Compound  Symmetry  Case  Theory  Mean atomic volume [Å3/atom]
CeFeGe<sub>3</sub>  I4mm  -2% uniaxial strain along [001]  LDA  17.1
K<sub>3</sub>RbPd<sub>2</sub>H<sub>4</sub>  Amm2  -  MACE-MPA-0 (machine-learned potential)  22.1